Calculated properties

Formula, Case, Method, Remark, Result
anatase (TiO2), "Ni-on-Ti substitution (NiTi), charge -2, spin 1, about D2d symmetry, nucleus: Ni with 6 O at 2.01 to 2.09 Å, part of the defect and with the most spin", PBEsol on HSE06 geometries, not checked against measurements, eQV_zz/h for ⁶¹Ni -0.13 MHz
α-quartz SiO2, "C-on-O substitution neighboring a Ga-on-Si substitution (CO–GaSi), ground-state structure at each charge state q", r2SCAN meta-GGA, the supercell may bias an open shell's anisotropy; not checked against measurements, "rate of change of formation energy with (001) in-plane biaxial tensile strain at charge 0 94 meV/%; strain derivative of the defect formation energy for uniaxial stress along [100] (tensile strain positive), charge state 0, minimum over defect orientations -38 meV/%; highest slope of formation energy vs. tensile strain among defect orientations, uniaxial stress along [100], charge 0 119 meV/%"
the aqueous equilibrium [Ru(OH)4(H2O)2] + C2H5NO2 ⇌ [Ru(C2H4NO2)(OH)3(H2O)] + 2 H2O, "ligand, in any protonation state: glycinate", PBE0-D3(BJ)/SMD//B3LYP-D4 with 12 explicit outer waters, "not checked against measurements, and ωB97M-V/SMD's mean absolute error on binding constants is 2.5 log units", decadic logarithm of Keq at 25 °C 4.4
"amorphous multicomponent oxide with In, Ga and Zn cations in a mole ratio of 3:2:1", "O atom (bonded to 3 In at 2.10 to 2.23 Å), defect-free quenched configuration #6", LAK on r2SCAN geometries, such values missed their lab check; a learned potential made the glass, electric quadrupole coupling constant C_Q of the O-17 nucleus 5.34 MHz
amorphous In-Ga-O with In:Ga = 1:1, "In atom (bonded to 4 O; 3.31 Å from the defect) at an O vacancy with one H 3.4 Å away (charge -1; as H on metal; the missing O was bonded to 3 In and 1 Ga; the metals nearest to the vacant site are In at 1.5 Å, In at 2.0 Å, Ga at 2.2 Å, In at 3.3 Å and Ga at 3.6 Å)", LAK on r2SCAN geometries, "such values missed their lab check, which had only other elements; a learned potential made the glass; metals trap two of the electrons, and in HSE06 such forms are almost never as stable as charge +1", ¹¹⁵In C_Q 410 MHz
reaction Pt(CH3)3(Cp)* → Pt(CH3)2(Cp)* + CH3* on Pt(111), -, optB88-vdW//rev-vdW-DF2, "this method puts whole depositions too far uphill; an adsorbate's ring lies on the surface, and has nearly left its metal", ΔE_rxn (species adsorbed separately) -2.16 eV
an N vacancy near the interface of Si3N4 on GaN(1-100), "6.3 Å into the GaN from interface 2, at a site bonded to 4 Ga", r2SCAN meta-GGA, one site in one model; shallow levels aren't counted, "stable charge state at the VBM of GaN 1 e; favored charge state under n-type-limit conditions, EF = EC of GaN 0.00 e"
α-In2Se3-type monolayer of Ga2SSe2 (S-Ga-Se-Ga-Se from the bottom), "E(AbCaB) − E(polar, fourfold metal below), AbCaB with sixfold metals and centred middle anion on its own relaxed lattice", r2SCAN meta-GGA, not checked against measurements, ΔE relative to the polar phase 412.39 meV per 5-atom cell